We ran optB88-vdW//rev-vdW-DF2 on the reaction CH3NH* → CH2NH* + H* on W(110) (remark: the same calculation in rev-vdW-DF2 missed its lab check) and found that its energy barrier for the surface reaction from the adsorbed initial state is 0.71 eV.
When the band of the Si-O stretch of OH bonded to Hf and Si (mixed with the motion of the slab's own bonds; one mode per cell) at the reacting site before the step O-HfCl3* + NH3 → O-HfCl2(NH2)* + HCl (earlier: HfCl4 binds at O-H and loses Cl as HCl) on low-cristobalite SiO₂(101) (single-silanol coverage: 4.9 nm⁻²) (1.6 nm² cell) is calculated with r²SCAN+rVV10 (remark: less sure, as it couples to atoms that were held), the contribution of the assigned motion to the band is 67 %.
We ran r2SCAN on the hcp Ru(0001) / 2.4 O atoms per nm² / CsCl-type NiAl(110) junction (listed from the bottom up, matched at 13:7 surface cells, strained by up to 1.1%, close-packed rows parallel) (remark: this method missed its lab check; an idealized interface; the parted faces rebuild; it has moments that may be an artifact; a lower structure may exist) and found that its W_sep at the weakest cut is 3.02 J/m².
We ran HSE06 on an O vacancy in the interfacial region of orthorhombic Hf₀.₅Zr₀.₅O₂(100) on amorphous SiO₂ (1.8 Å into the orthorhombic Hf0.5Zr0.5O2 from interface 1, at a site bonded to 2 Hf + 1 Zr) (remark: one site in one model) and found that its total spin moment in charge state -1 is 1 μ_B, its min. Zr-Hf distance across vacancy (charge state -1) is 3.33 Å and its largest Hirshfeld-projected spin on any one atom, an Zr atom, charge state -1 is 0.50 μ_B.
When the reaction Mo(C6H6)* + H2 → MoH(C6H6)* + H* (with that H on an atom that held the fragment) on a-Al₂O₃ slab with 7.2 OH per nm² following Mo(C₆H₆)₂ → Mo(C₆H₆)(ads) + C₆H₆(g) (1.11 nm² cell, gas at 10 Pa) is calculated with transition-state theory on r²SCAN+rVV10 (remark: not checked against measurements; a lower path may exist; one patch of a glass that a learned potential made; the precursor's own reaction is doubtful; the product can fall back, so it assumes a further step that takes 1 s; the saddle may be that of another motion; the slab has a lower form; with estimated vibrations), the log10 of net reaction events per site per second at 150 °C, disregarding competing reactions is -21.6, the log10 of net reaction events per site per second at 250 °C, disregarding competing reactions is -19.6, the log10 of net reaction events per site per second at 350 °C, disregarding competing reactions is -18.2 and the log10 of net reaction events per site per second at 450 °C, disregarding competing reactions is -17.3.
When an F atom (bonded to Si, and to Ru of the surface) of intact adsorbed SiF4 on bare RuAl(110) (coverage 1.00 per nm²) is calculated with RPBE ΔSCF on r²SCAN+rVV10 geometries (remark: not checked against measurements; partly dissociated, with a bond stretched by over 18%; at best metastable, as a reacted form is lower), the F 1s binding energy shift relative to F bonded to Si in gas-phase SiF₄ (work function of the adsorbate-free surface added) is -4.51 eV.
When Ag_{Ga} in IGZO (InGaZnO₄) (P2/m) (with its cations ordered, net spin 1 μB at charge -1 and 0 μB at charge -2) is calculated with DD-r²SCAN + one-dimensional multiphonon theory with HSE06 coupling (remark: other routes probably dominate; depends on where the coupling is taken; such values missed their lab check badly, and real capture can be far faster), the direct NMP hole capture cross section, 300 K, charge state -2 is 7e-23 cm².
When the gas-phase dissociative electron attachment e⁻ + Hacnac → CH3NHC(CH)CH3 + CH3CO⁻ (parent molecule: 4-methylamino-3-penten-2-one) is calculated with CCSD(T)//ωB97X-D3(BJ) (remark: not checked against measurements), the thermodynamic threshold energy at 0 K is 4.13 eV.
We ran PBEsol on HSE06 geometries on interstitial H (charge +1; 1.5 Å into the amorphous Al2O3 from the interface; nearest its centre are H at 0.0 Å, O at 1.0 Å and O at 1.8 Å) in a stack of interface model of orthorhombic Hf₀.₅Zr₀.₅O₂(100) on a-Al₂O₃ (remark: atoms' shifts narrowly missed their lab check; one small model of the interface; the alloy is an ordered stand-in) and found that its defect-induced initial-state ΔE_B(O 1s) for one atom at a distance of 3.2 Å from the defect center is 0.30 eV, its defect-induced initial-state ΔE_B(Zr 3d) for one atom at a distance of 3.2 Å from the defect center is 0.22 eV and its defect-induced initial-state ΔE_B(O 1s) for one atom at a distance of 3.3 Å from the defect center is 0.12 eV.
When one He atom in Si₄O₅N₂ glass (at one cell's bottleneck, in a ring of 8 Si, 3 N and 5 O atoms, centred 1.98 Å from the nearest atom of the undisturbed glass, closest contact He to O 2.21 Å, at the transition state) is calculated with r²SCAN+rVV10 (remark: a learned potential made the glass), the ω_harm of the guest (highest mode, fixed host) is 580 cm-1 and the 2nd highest harmonic normal-mode frequency of the gas species with the glass network fixed is 240 cm-1.
When Mn replacing Al at the coincidence interface of Al₃Sc(111) with O-terminated α-quartz SiO₂(0001) (substituting on the most open Al site, one solute atom per 0.87 nm², matched at 3:4 surface cells, rotated by 30°, SiO2 strained by 1.7% and 1.7%) is calculated with r2SCAN (remark: not checked against measurements; an idealized interface, with no sites tried inside the SiO2; the partner has distorted; a lower structure may exist), the solute segregation energy, referenced to a substitutional site in bulk Al₃Sc (negative values favour segregation) is 0.34 eV.
We ran HSE06 on Sn on Mo's site in 2H-MoS2 (P63/mmc) and found that its (-/0) CTL above the VBM is 0.33 eV, its (-/0) CTL below the CBM is 1.12 eV, its (2-/-) CTL above the VBM is 0.95 eV and its (2-/-) CTL below the CBM is 0.50 eV.
When the gas-phase reaction Cr(Me-amd)3 → Cr(Me-amd)2 + Me-amd (Me-amd: N,N'-dimethylacetamidinato) is calculated with PBE0-D3(BJ) (remark: not checked against measurements), the BDE at 298 K is 257.0 kJ mol⁻¹ and the ΔrS(298 K, 1 bar) is 168 J/(mol K).
We ran r²SCAN-D4//PBE0-D3(BJ) on the gas-phase reaction SbH3 + H2O → SbH2(OH) + H2 (remark: not checked against measurements) and found that its ΔH_rxn at 298 K is 13.0 kJ mol⁻¹.
When the reaction 3 Ni(EtCp)2(g) + AlCl3(g) → Ni3Al(s) + 6 cyclo[C(CHCH3)CHCHCHCH](g) + 3/2 H2(g) + 3 HCl(g) is calculated with ωB97M(2) with measured sublimation enthalpies and rev-vdW-DF2's formation energy of the solid (remark: the same calculation in ωB97M-V missed its lab check), the enthalpy change of the reaction at 298 K is 8.83 eV.
We ran LAK on r²SCAN geometries on a Zn atom (neighbours O at 1.94, 1.95, 1.98 and 2.04 Å; nearest metal Zn at 2.76 Å; 2.41 Å from the defect) at interstitial H (charge 0; as H on metal; nearest metals Zn at 1.8 Å, Zn at 2.3 Å, Zn at 2.4 Å, Ga at 2.7 Å and Ga at 2.8 Å) in amorphous Ga-Zn oxide (Ga:Zn = 1:2) (remark: a learned potential made the glass; the structure isn't a minimum in HSE06; this form is never the stable one in HSE06) and found that its local s spin magnetization inside the PAW sphere is -0.002 electrons, its p component of the local spin magnetization in the PAW sphere is -0.002 electrons and its d contribution to the atomic spin moment inside the PAW sphere is 0.007 electrons.